First-principles data

## Sc3BiAs in Pnma
PBEsol, quasi-harmonic to first order results
average linear thermal expansion coefficient at 300 K (PBEsol): 11.2 ppm/K
PBEsol mean coefficient of linear thermal expansion (CLTE) between 300 and 1000 K: 11.8 ppm/K
GGA-PBEsol mean Grüneisen coefficient at 300 K: 1.46
αV BT (300 K, PBEsol): 2.63 MPa/K